Simulation summary

the gas-phase dissociative ionization e⁻ + TaF3(NH2) → TaF2(NH2) + F⁺ + 2 e⁻
functional: r²SCAN-D4//ωB97X-D3(BJ)
remark: not checked against measurements
thermochemical threshold at 0 K: 23.55 eV